{"formula": "a shorted capacitor of polar (Pca21) Hf0.5Zr0.5O2 (001) between N-ended TiN(111) electrodes", "case": "8 cation planes thick, ordered alloy, rock-salt TiN strained to fit the film, abrupt single-domain model, polarization counted from cubic fluorite, with 1/2 O added for each outermost cation at its top interface, polarized toward the top interface, planes counted from the interface that the polarization points away from", "xc": "r2SCAN+rVV10", "remark": "not checked against measurements; an electrode reconstructed", "N(E_F) in cation plane 7 [per eV per cation]": 1.2e-05, "N(E_F) in cation plane 8 [per eV per cation]": 0.00021}